Calculated properties

| Compound | Symmetry | Functional | Remark | ΔH_mix relative to La6InGe2 (P-62m) and La6InPb2 (P-62m) [meV per atom] |
|---|---|---|---|---|
| lanthanum indium lead germanide (La6InPbGe) | #174 | vdW-DF-C09 | doubtful: it includes the strain energy of another functional's geometry | 2.665 |